First-principles data

1. Ga2SiGeO6 (P31m), at a pressure of 9 GPa: HSE06 average electron effective mass 0.36 m0
2. C2H6Zn (P21/c), at 1 GPa: r2SCAN+D3(BJ) average electron effective mass 1.41 m0
3. NaAlAg2Cl6 (R3), at 6 GPa: HSE06 average electron effective mass 0.36 m0
4. HfZr2S5Te (P1), +2% biaxial strain in the (001) plane: r2SCAN+D3(BJ) (remark: doubtful) average electron effective mass 0.76 m0
5. Ca3SeO6 (R-3): LAK average electron effective mass 0.64 m0
6. PbGe2Cl6 (C2/m): r2SCAN+rVV10 average electron effective mass 0.54 m0
7. LaInS2 (R-3m): HSE06 average electron effective mass 1.15 m0
8. MgZn4S4Te (Imm2): r2SCAN average electron effective mass 0.20 m0
9. Ga3Al3Sb2PAs3 (Cm), +1.5% uniaxial strain along [100]: HSE06 average electron effective mass 0.24 m0
10. MgCN2 (C2/m): LDA (remark: doubtful) average electron effective mass 0.88 m0
11. TeSe3O (P1): WC average electron effective mass 0.50 m0
12. α-WCl6: r2SCAN+D3(BJ) (remark: doubtful) average electron effective mass 1.12 m0
13. OF2 (Pnma): r2SCAN+D3(BJ) (remark: doubtful: the pseudopotential, basis or grid may have caused an error) average electron effective mass 2.03 m0
14. Ba3InO4F (I4/mcm): PBEsol average electron effective mass 0.43 m0
15. Sn4Se3Te, isolated sheet, strained +1.5% along both in-plane axes: LDA average electron effective mass 0.17 m0
16. AuSbO2 (C2/m): r2SCAN average electron effective mass 0.71 m0
17. scheelite-type BaWO4 (I4_1/a): PBEsol (remark: doubtful) average electron effective mass 1.60 m0
18. C11H12FIN4O3 (P1), at a pressure of 2 GPa: vdW-DF3-opt1 (remark: doubtful) average electron effective mass 1.65 m0
19. Sc2Si4O11 (P-1): r2SCAN+D3(BJ) average electron effective mass 1.61 m0
20. InAl7As7P (Cm), at a pressure of 4 GPa: PBEsol (remark: doubtful) average electron effective mass 0.31 m0
21. Zr4SnS10 (C2/m): SCAN+rVV10 average electron effective mass 0.65 m0
22. BaCaHgP2 (P1), P1-ordered, unlike-pair fraction 64%: r2SCAN average electron effective mass 0.19 m0
23. CCl2F3I (Cmce), +2.4% uniaxial strain along [001], other dimensions held: rVV10 (remark: doubtful) average electron effective mass 3.07 m0
24. RbSbTe2 (R3m): rMGGAC average electron effective mass 0.21 m0